Computed values

Task: estimate the r2SCAN result for Fe2Co2NiPt3 [Fmmm].
Answer: energy relative to the composition-weighted average of FeCoNi2 and FeCoPt2 in their P4/mmm forms 8.573 meV per atom, ν_VRH 0.306, longitudinal sound speed in the polycrystalline material 4.956 km/s, polycrystalline transverse sound velocity 2.621 km/s and Debye temperature (elastic) 370.4 K

Task: estimate the HSE06 result for α-GeTe [R3m] (P = 1 GPa).
Answer: calculated lowest direct bandgap 0.932 eV

Task: estimate the r2SCAN result for Sc2Co3Ga intermetallic [R-3m] (P = 5 GPa).
Answer: atomic volume 13.4 Å3/atom

Task: estimate the LDA result for ZrTi2W intermetallic [P4/mmm].
Answer: density of states N(E) averaged over approximately E_F ± 0.2 eV 1.549 states/eV per atom and mean Fermi velocity ⟨v_F⟩ 3.137 10⁵ m/s

Q: What does PBEsol give for Be3Zn3SeTe5 [P3m1]?
A: The elastic constant C13 is 28.26 GPa, the elastic constant C33 is 126.3 GPa, the elastic constant C44 is 25.20 GPa, the ν_VRH is 0.269, the longitudinal sound speed in the polycrystalline material is 4.251 km/s and the polycrystalline transverse sound velocity is 2.389 km/s.

Task: estimate the PBEsol result for Ga7P3As2Sb2 [R3m] (shear strain of +1.2% between the [11-20] and [0001] directions).
Answer: lowest Γ-point phonon frequency excluding acoustic modes (imaginary reported as negative) 31.36 cm-1

Q: What does PBEsol give for Hg4MgSeTe4 [R3m]?
A: The lowest Γ-point phonon frequency excluding acoustic modes (imaginary reported as negative) is 15.55 cm-1.

Task: estimate the r2SCAN result for Sn3Si5GeC3 [Cm] (-1.5% (001) biaxial strain).
Answer: strain-induced change in total energy 6.675 meV per atom and average in-plane normal stress (+ tensile, − compressive) -4.010 GPa

Task: estimate the HSE12s result for BaCa2Zn2 intermetallic [Cmmm].
Answer: atomic volume 35.3 Å3/atom

Task: estimate the r2SCAN+SOC result for Ca2AgGa intermetallic [P4/mmm] (remark: doubtful).
Answer: mean Fermi velocity ⟨v_F⟩ 5.887 10⁵ m/s

Task: estimate the PBEsol result for ZrTi2O (zirconium titanium oxide) [Imma] (remark: doubtful: the cells may differ in a second way, such as a distortion that only some of them made, so their differences needn't come from the stated change).
Answer: E_form -1.52 eV/atom

Q: What does HSE06 give for HgCu2S2Te [P3m1]?
A: The atomic volume is 22.3 Å3/atom.